First-principles data

r2SCAN with half a core hole gives an O atom (neighbours Zn at 1.96 Å (which has 5 O), In at 2.04 Å (5 O), In at 2.13 Å (6 O)) in InGaZnO₄ in the amorphous phase (defect-free, quenched sample 1, rearranged to a lower form, 1 eV broadening, energy scale calibrated to ZnO's measured peak) (remark: such values missed their lab check; a learned potential made the glass) an onset of the O K-edge absorption (where the cross-section reaches 0.25 Mb) of 531.43 eV, a centroid of the O K-edge absorption (over 528 to 548 eV) of 538.41 eV, a peak energy of the O K-edge absorption (1st of 2 peaks) of 534.5 eV and a peak energy of the O K-edge absorption (2nd of 2 peaks) of 538.8 eV.

RPBE//rev-vdW-DF2 predicts that AlH₂(N(CH₃)₂)(ads) → AlH(N(CH₃)₂)(ads) + H(ads) on CoAl(110) (Al/Co-terminated) has an activation barrier from the adsorbed reactant of 0.02 eV and an energy of the transition state relative to the gas-phase reactant of -2.85 eV.